Formula	Symmetry	Functional	Remark	Formation energy from the elements [eV atom⁻¹]
InAl2P2Sb	Imm2	PBEsol+D3(BJ)	doubtful: it includes the strain energy of another functional's geometry	-0.2
MgLa3Al2	P4/mmm	mBEEF	doubtful: it includes the strain energy of another functional's geometry	-0.3
HfZrTaTeSe5	Cm	HSE06+D3(BJ)	-	-1.2
BaSr3Ni2H8	Amm2	RPA@r2SCAN	-	-0.4
Ir3CuZn4	I4/mmm	PET-OMat-S (machine-learned potential)	-	-0.2
Rh8Ni	I4/mmm	MACE-MPA-0 (machine-learned potential)	-	0.0
La2Pt6Ga	C2/m	rMS-RPBEl	doubtful: it includes the strain energy of another functional's geometry	-0.9
Nb3Ga2C	P4132	r2SCAN+D3(BJ)	-	-0.6
Cd2Hg2SeTe2S	Cm	PBEsol	-	-0.3
Zn3CdSSe2Te	Pm	PBEsol	-	-0.6
MgHg2Se2S	P1	r²SCAN	-	-0.7
Ag2Al2SSe3	C2	BEEF-vdW	doubtful: it includes the strain energy of another functional's geometry	-0.7
AlIn3O4	Amm2	HSE06	-	-1.7
TiV2Sn	P42/mmc	OFR2	doubtful: it includes the strain energy of another functional's geometry	-0.1
SnGe3Si3	R3m	HSE06	-	0.1
Sr3CaRh2Ag2N2	Fmmm	PBEsol	-	-0.5